Computed values

[r²SCAN] La2Si2O7 (P1): Fröhlich α (electrons) = 8.45, Fröhlich α (holes) = 9.07, ⟨ħω_LO⟩ = 57 meV
[HSE06 + spin-orbit coupling] Sr4As2O (I4/mmm), positive charge carriers (holes): thermopower at 300 K for a doping level of 1e+18 cm⁻³ = 533 μV K⁻¹, thermopower at 300 K for a doping level of 1e+19 cm⁻³ = 336 μV K⁻¹, thermopower at 300 K for a doping level of 1e+20 cm⁻³ = 151 μV K⁻¹, thermopower at 300 K for a doping level of 1e+21 cm⁻³ = 44 μV K⁻¹